Calculated properties

[B(H<sub>2</sub>PO<sub>4</sub>)(OH)<sub>2</sub>(H<sub>2</sub>O)](aq), tetrahedral, singlet, ligand bound by 1 phosphoryl O, protonated at phosphoryl O ×2; ligand, in any protonation state: phosphate; B3LYP-D4/C-PCM with 12 explicit outer waters; d<sub>av</sub>(B–O_phosphoryl): 1.497 Å; average B–O(hydroxide) bond length: 1.429 Å; average B–O distance to the coordinated water molecules: 1.565 Å; number of hydrogen bonds donated to outer-sphere water molecules: 6; number of hydrogen bonds accepted from outer-sphere water molecules: 7